YZr5Si5O20(PO4) in C222, no. 21 was studied in r²SCAN, where its ΔH_f equals -3.38 eV atom⁻¹.
Tl2TaCl4F2 in C2/m, no. 12 was studied in r2SCAN+rVV10, where its ΔH_f equals -1.94 eV atom⁻¹.
Within r²SCAN, Y2SiS5 in P21/c is found to have a ΔH_f of -1.76 eV atom⁻¹.
Within r2SCAN+rVV10, Y6CoCl10 in P-1, no. 2 is found to have a ΔH_f of -2.20 eV atom⁻¹.